Computed values

With r²SCAN, we obtain for monoclinic (P21/c) Hf0.5Zr0.5O2 with S on 6.25% of the anion sites (stress-free, one quasi-random Hf16Zr16O60S4 cell) (remark: not checked against measurements) a calculated electronic band gap (counting any defect levels) of 2.7 eV.